{"formula": "YMoO3", "sg": "Pnma, orthorhombic", "xc": "HSE06, on the structure from r2SCAN+U+rVV10", "high-frequency dielectric constant": 5.32}